Simulation summary

derived from G0W0 from HSE06 run on Ba2PtH6 (Cmce) finished: G0W0 correction to the HSE06 band gap = 0.62 eV
derived from G0W0 from HSE06 run on LaZrTa3O11 (C2) finished: G0W0 correction to the HSE06 band gap = 0.78 eV
derived from G0W0 from HSE06 run on BaGaF5 (P212121) finished: G0W0 correction to the HSE06 band gap = 2.78 eV
derived from G0W0 from HSE06 run on Tl2Sr2O5 (Cmc21) finished: G0W0 correction to the HSE06 band gap = 0.58 eV
derived from G0W0 from HSE06 run on NaGaSn2N4 (I-42m) finished: G0W0 correction to the HSE06 band gap = 0.43 eV
derived from G0W0 from HSE06 run on sphalerite zinc(II) selenide finished: G0W0 correction to the HSE06 band gap = 0.58 eV
derived from G0W0 from HSE06 run on Y2Si3O9 (P63/mcm) finished: G0W0 correction to the HSE06 band gap = 1.66 eV
derived from G0W0 from HSE06 run on Zn2In2O5 (R3m) finished: G0W0 correction to the HSE06 band gap = 0.76 eV